| formula | symmetry | theory | remark | Pugh's ratio B/G | speed of sound (longitudinal) [km s⁻¹] | S-wave velocity VS [km s⁻¹] | Debye sound velocity vD [km s⁻¹] | Debye temperature (ΘD) [K] | lower limit of lattice thermal conductivity [W/mK] |
|---|---|---|---|---|---|---|---|---|---|
| Au6SnSr2 | Fm-3m | DFT (r2SCAN) | metallic, and in good metals electrons carry most of the heat | 6.25 | 2.79 | 1.01 | 1.15 | 119 | 0.32 |
| Fe2Ga9 | P2_1/c | DFT (r2SCAN) | metallic, and in good metals electrons carry most of the heat | 1.65 | 4.50 | 2.60 | 2.89 | 343 | 0.86 |
| ErGaPd | Pnma | DFT (r2SCAN) | metallic, and in good metals electrons carry most of the heat | 3.88 | 3.83 | 1.68 | 1.89 | 211 | 0.56 |
| BrCuHgSe | Pmma | r2SCAN+rVV10 | - | 3.39 | 2.74 | 1.26 | 1.42 | 144 | 0.34 |
| CrMnO6Sc2 | P2_1/c | r2SCAN+U | - | 1.97 | 8.02 | 4.41 | 4.92 | 673 | 2.0 |
| Ca4Rh7Sn6 | Im-3m | DFT (r2SCAN) | metallic, and in good metals electrons carry most of the heat | 1.88 | 4.69 | 2.61 | 2.91 | 320 | 0.75 |
| NbPtTi2 | Ama2 | DFT (r2SCAN) | metallic, and in good metals electrons carry most of the heat | 2.04 | 5.56 | 3.03 | 3.37 | 396 | 1.0 |
| C4H9CuNO3 | P21/c | r2SCAN+rVV10 | - | 2.40 | 3.85 | 1.99 | 2.23 | 330 | 1.1 |